Computed values

Compound, Case, Theory, Remark, Result
splitting of CH₂C(C)C(CHC)CHCHCC* into co-products CCHCCHCHCC* and CH₂CC* on the (101̄1) face of ruthenium, -, RPBE//rev-vdW-DF2, not checked against measurements, reaction energy for separately adsorbed reactants and products -0.43 eV
amorphous SiO₂ with 4.1 OH/nm², "reaction O-H* + HfCp(NMe2)3 → O-Hf(C5H5)(NMe2)2* + HNMe2 (HfCp(NMe2)3 = (cyclopentadienyl)tris(dimethylamido)hafnium) at a full inhibitor layer of 1,2,4-triazole (bound by triazole + OH* → C2H2N3* + H2O; 3.4 per nm²), 1.45 nm² periodic slab model", optB88-vdW//r2SCAN+rVV10, not checked against measurements; a spectator ligand has slipped on or left its metal; one patch of a glass that a learned potential made; the slab has a lower form, ΔEr for forming the adsorbed products from the non-interacting reactants -0.08 eV
the reaction Mo(C6H6)* → Mo* + C6H6* on Mo(110) precovered with 4.5 CN per nm², 1.12 nm² cell, optB88-vdW//rev-vdW-DF2, "this method puts whole depositions too far uphill; the layer rearranges into a higher form than its reference, and a lower one may exist", reaction energy for separately adsorbed reactants and products 0.54 eV
the reaction SiHF* → SiH* + F* on W(110), -, r2SCAN+rVV10//rev-vdW-DF2, not checked against measurements, reaction energy for separately adsorbed reactants and products 0.19 eV
RhCl(CO)* → RhCl* + CO* on Rh(111) precovered with 7.9 O atoms/nm², periodic surface cell of 1.01 square nanometres, optB88-vdW//rev-vdW-DF2, "this method puts whole depositions too far uphill; the layer rearranges into a higher form than its reference, and a lower one may exist; the search may have missed a lower arrangement of the layer", reaction energy for separately adsorbed reactants and products 0.23 eV